DFT results

With RPBE on rescaled PBEsol geometries, we obtain for the [11-2]-oriented open step edge on the (111) face of cubic platinum (space group Fm-3m) (no reconstruction, monolayer-high, from the (243) vicinal surface with 8.3 Å wide terraces) (remark: the same calculation in r2SCAN+rVV10 missed its lab check) a step formation energy per period of 559 meV and a step formation energy per length of 114.4 meV/Å.
Calculations on Hf on Al's site next to Si on Al's site in θ-Al2O3 (space group C2/m) (charge +1, spin 1/2, on the Al site with 4 O at a mean 1.77 Å and the Al site with 6 O at a mean 1.93 Å, about Cs symmetry, nucleus: Al with 4 O at 1.76 to 1.79 Å, 2.99 Å from the atom with the most spin, mean of 2 alike) with DFT-HSE06 (remark: this charge is never the stable one) yield a quadrupole coupling eQVzz/h of ²⁷Al of -4.81 MHz, a field-gradient asymmetry η of 0.79, a net spin on the atom (in its Voronoi cell) of 0.088 electrons, a net s spin on the atom (in its PAW sphere) of 0.002 electrons, a net p spin on the atom (in its PAW sphere) of 0.009 electrons and a net d spin on the atom (in its PAW sphere) of 0.010 electrons.